Computed values

Task: estimate the MS0 result for Pb2Cu2CoO2S2 (I4/mmm, No. 139) (remark: doubtful: the cells may be in different spin or electronic states, so their differences needn't come from the stated change).
Answer: DOS within ~0.2 eV of EF 0.224 states/eV per atom, spin polarisation in the vicinity of the Fermi level -68.74 % and largest on-site spin moment 2.082 Bohr magnetons